Simulation summary

| Formula | Space group | Theory | Remark | Formation energy referenced to the P4/mmm phases of NbPtAl2 and TaPtAl2 [meV/atom] |
|---|---|---|---|---|
| TaNb2Pt3Al6 | Cmmm | r2SCAN | doubtful: the cell and its end members may not have kept one structure | 1.103 |